Ge, sheet | PBE+D3(BJ) | lowest optical phonon at the zone centre (negative if imaginary): -137.3 cm⁻¹
ThFe2H2 (space group P6/mmm) | r2SCAN meta-GGA | net magnetic moment: 0.89 μB per atom